DFT results

formula; system; functional; remark; highest filled level relative to the polar Pca21 film's (aligned at the anions) [eV]; lowest empty level relative to the polar Pca21 film's (aligned at the anions) [eV]
polar orthorhombic Hf0.5Zr0.5O2 with Ti substituting for 6.25% of the cations; clamped to the polar phase's (001) plane at -2% biaxial strain, in its own lowest orientation, one quasi-random Hf15Zr15Ti2O64 cell; HSE06 on r2SCAN+rVV10 geometries; not checked against measurements; -0.05; -0.08
Ga-doped monoclinic Hf0.5Zr0.5O2 (P21/c) with Ga on 6.25% of cation sites and charge-compensating vacancies on 1.56% of O sites; clamped to the polar phase's (001) plane at -3% biaxial strain, in its own lowest orientation, one quasi-random Hf15Zr15Ga2O63 cell; HSE06 on r2SCAN+rVV10 geometries; not checked against measurements; -0.08; -0.08
Hf0.5Zr0.5O2 in the antipolar orthorhombic phase, space group Pbca (No. 61); clamped to the polar phase's (111) plane at +2% biaxial strain, in its own lowest orientation, one quasi-random Hf16Zr16O64 cell; HSE06 on r2SCAN+rVV10 geometries; not checked against measurements; -0.07; -0.23
Mg-doped monoclinic Hf0.5Zr0.5O2 (P21/c) with Mg on 3.12% of cation sites and charge-compensating vacancies on 1.56% of O sites; clamped to the polar phase's (111) plane at +2% biaxial strain, in its own lowest orientation, one quasi-random Zr16Hf15MgO63 cell; HSE06 on r2SCAN+rVV10 geometries; not checked against measurements; -0.15; -0.08
monoclinic (P21/c) HfO2 with Mg on 3.12% of the cation sites and compensating vacancies on 1.56% of the O sites; clamped to the polar phase's (111) plane at -1% biaxial strain, in its own lowest orientation, one quasi-random Hf31MgO63 cell; HSE06 on r2SCAN+rVV10 geometries; "not checked against measurements; the monoclinic phase is strongly distorted"; -0.03; 0.20
polar orthorhombic (Pca21) ZrO2 with Gd on 6.25% of the cation sites and compensating vacancies on 1.56% of the O sites; clamped to the polar phase's (001) plane at +2% biaxial strain, in its own lowest orientation, one quasi-random Zr30Gd2O63 cell; HSE06 on r2SCAN+rVV10 geometries; "not checked against measurements; 4f levels left out"; -0.02; 0.02
Ca-doped monoclinic HfO2 (P21/c) with Ca on 3.12% of cation sites and charge-compensating vacancies on 1.56% of O sites; clamped to the polar phase's (111) plane at 0% biaxial strain, in its own lowest orientation, one quasi-random Hf31CaO63 cell; HSE06 on r2SCAN+rVV10 geometries; "not checked against measurements; the monoclinic phase is strongly distorted"; -0.05; 0.17
non-polar orthorhombic (Pbcn) HfO2 with uncompensated vacancies on 3.12% of the O sites; clamped to the polar phase's (001) plane at 0% biaxial strain, in its own lowest orientation, Hf32O62 cell; HSE06 on r2SCAN+rVV10 geometries; not checked against measurements; 0.16; -0.05
strontium-doped HfO2 in the polar Pca2_1 phase, Sr on 3.12% of cation sites with compensating V_O on 1.56% of O sites; clamped to the polar phase's (001) plane at 0% biaxial strain, in its own lowest orientation, one quasi-random Hf31SrO63 cell; HSE06 on r2SCAN+rVV10 geometries; not checked against measurements; 0.00; 0.00
orthorhombic antipolar ZrO2 (space group No. 61, Pbca) containing strontium on 3.12% of its cation sites and charge-balancing oxygen vacancies on 1.56% of its O sites; clamped to the polar phase's (001) plane at +3% biaxial strain, in its own lowest orientation, one quasi-random Zr31SrO63 cell; HSE06 on r2SCAN+rVV10 geometries; not checked against measurements; -0.11; 0.20
non-polar orthorhombic (Pbcn) HfO2 with Si on 6.25% of the cation sites; clamped to the polar phase's (001) plane at -1% biaxial strain, in its own lowest orientation, one quasi-random Hf30Si2O64 cell; HSE06 on r2SCAN+rVV10 geometries; not checked against measurements; -0.20; -0.18
HfO2 in the antipolar orthorhombic phase, space group Pbca (No. 61); clamped to the polar phase's (001) plane at +3% biaxial strain, in its own lowest orientation; HSE06 on r2SCAN+rVV10 geometries; not checked against measurements; -0.04; -0.37